According to PBEsol on HSE06 geometries, vanadium (V, which isn't a vacancy) on Al's site in wurtzite AlN (P63mc) (charge +1, spin 1/2, about Cs symmetry, nucleus: N with 1 V at 1.91 Å and 3 Al at 1.92 to 1.93 Å, 1.91 Å from the atom with the most spin, mean of 3 alike) (remark: not a gapped ground state in this method; sensitive to the k-mesh) has a ¹⁴N isotropic hyperfine coupling constant of -3.61 MHz, a ¹⁴N anisotropic hyperfine constant b (A∥ = a + 2b) of 0.85 MHz, a ¹⁴N NQCC of -0.20 MHz and a net spin within the atom's Voronoi cell of 0.010 electrons.
According to PBEsol on HSE06 geometries, Mg on B's site next to a vacancy of N in h-BN (P63/mmc) (at the measured lattice, charge -1, spin 1/2, about Cs symmetry, nucleus: N with 3 B at 1.44 to 1.45 Å, 3.28 Å from the atom with the most spin, mean of 2 alike) has a ¹⁴N isotropic hyperfine coupling constant of 1.45 MHz, a ¹⁴N anisotropic hyperfine constant b (A∥ = a + 2b) of 0.37 MHz, a ¹⁴N NQCC of 0.11 MHz and a net spin within the atom's Voronoi cell of 0.009 electrons.
According to PBEsol on HSE06 geometries, In on Ga's site next to a vacancy of Ga in wurtzite GaN (P63mc) (charge -1, spin 1, about Cs symmetry, nucleus: N with 2 Ga at 1.85 Å and 1 In at 2.04 Å, 3.3 Å from the atom with the most spin) has a ¹⁴N isotropic hyperfine coupling constant of 8.47 MHz, a ¹⁴N anisotropic hyperfine constant b (A∥ = a + 2b) of 4.18 MHz, a ¹⁴N NQCC of -1.12 MHz and a net spin within the atom's Voronoi cell of 0.198 electrons.